DFT results

Crystal; Symmetry; Functional; Result
tetragonal chromium iron cobalt silicide (CrFeCo4Si2); P4/mmm, no. 123; r2SCAN; "crystal density 7.59 g cm⁻³; energy above the convex hull of competing phases -7 meV per atom; cohesive energy 4.92 eV atom⁻¹; N(E_F) 0.33 per eV per atom"
W7Fe12Ga6; R-3m; r2SCAN; "crystal density 11.51 g cm⁻³; energy above the convex hull of competing phases 148 meV per atom; cohesive energy 5.09 eV atom⁻¹; N(E_F) 0.47 per eV per atom"
cubic intermetallic ScMnCu4; F-43m, no. 216; LDA; "crystal density 7.64 g cm⁻³; N(E_F) 0.85 per eV per atom"
rhombohedral bismuth telluride (BiTe2); R-3m, no. 166; rev-vdW-DF2; "crystal density 7.63 g cm⁻³; N(E_F) 0.908 per eV per atom"